With CCSD(T)//ωB97X-D3(BJ), we obtain for the gas-phase dissociative ionization e⁻ + SiMeF2 → SiMeF + F⁺ + 2 e⁻ (remark: not checked against measurements) a thermochemical threshold at 0 K of 22.50 eV.
Calculations on the aqueous cleavage of the Si-O bond of Si(OSiH3)F2-OSiH3 (a cluster model of SiO2) by OH⁻ with N(CH3)4⁺ (3 further explicit waters, etchant at 1 mol/L, its parts already together, associative path) with PBE0-D3(BJ)/SMD//B3LYP-D4 (remark: this method missed its lab check) yield a Gibbs free energy barrier at 25 °C (largest rise from the reactants or any preceding minimum) of 58.1 kJ/mol and a per-bond log10 TST rate (rate in s⁻¹) for 1 M preassociated etchant at T = 25 °C of 2.6.
With RPBE//r²SCAN+rVV10, we obtain for the etch step (*Ge)3GeH + HBr(g) → (*Ge)3GeBr + H2(g) (HBr replacing H) on Ge(111), with one H on each top Ge atom (1.25 nm² cell) (remark: not checked against measurements) a reactant adsorption energy (negative if bound) of 0.05 eV, a ΔE (separated reactants → separated products) of -0.71 eV, an energy of the adsorbed products relative to the separated reactants of -0.71 eV and an E_des of the gaseous product of 0.00 eV.
Calculations on dissociative electron attachment to gas-phase SiCl2BrI yielding SiClBrI⁻ + Cl with r²SCAN-D4//ωB97X-D3(BJ) (remark: not checked against measurements) yield a thermochemical threshold at 0 K of 1.43 eV.
With rev-vdW-DF2, we obtain for an adlayer of CO on Rh(111) (1.01 nm² cell) (remark: the surface itself rearranges; a forced packing, past saturation) a coverage-averaged adsorption energy at 16.9/nm², per adsorbate, negative when stable of -1.08 eV.
With transition-state theory with Eckart tunneling on ωB97M-V//ωB97X-D3(BJ), we obtain for the gas-phase protolysis WH2Cp2 + CH3OH → WH2(CH3O)Cp + CpH (remark: this method missed its lab check on rates; part of the path wasn't followed, so the barrier may be higher) a log10 rate constant (cm3 molecule-1 s-1, 100 °C, high-P limit) of -35.9, a log10 rate constant (cm3 molecule-1 s-1, 200 °C, high-P limit) of -31.4, a log10 rate constant (cm3 molecule-1 s-1, 300 °C, high-P limit) of -28.5 and a log10 rate constant (cm3 molecule-1 s-1, 400 °C, high-P limit) of -26.4.
With HSE06 on r²SCAN geometries, we obtain for an In atom (bonded to 5 O at 2.06 to 2.26 Å) in a-InGaZnO4 at a low density of 5.53 g/cm³ (defect-free, melt-quenched sample 1) (remark: such values missed their lab check, which had only other elements; a learned potential made the glass) a C_Q (e²qQ/h) of ¹¹⁵In of -160 MHz.
Calculations on O loss from MoO2Br* to give MoOBr* and O* on the Si-terminated (10-11) facet of hexagonal-phase MoSi2 with harmonic transition-state theory on optB88-vdW//rev-vdW-DF2 (remark: the same calculation in rev-vdW-DF2 missed its lab check on barriers; no saddle, as the path falls straight to the products) yield a log10(k_1/s⁻¹), forward step, T = 200 °C of 3.7, a log10(k_1/s⁻¹), forward step, T = 300 °C of 5.2, a log10(k_1/s⁻¹), forward step, T = 400 °C of 6.3 and a log10 of the reverse reaction rate per site in s⁻¹ at unit coverages and 300 °C of 4.8.